When Zr3TiO [Pm-3m, cubic] is calculated with r2SCAN, the shear modulus is 75 GPa and the tensile modulus is 190 GPa.